r2SCAN+D3(BJ) gives C6H14AgN4O12 (P-1, no. 2) (under biaxial strain of +1% in the (001) plane) a d_max from Ag to its first coordination shell of 2.186 Å and an out-of-plane strain ε_⊥ for the (001) orientation of -0.773 %. r²SCAN predicts that AgCu4NiSn2 (Pmm2, no. 25) (under uniaxial strain of -1% in the [010] direction) has a d_max from Ag to its first coordination shell of 2.989 Å and a mean transverse strain ε_trans of 0.324 %.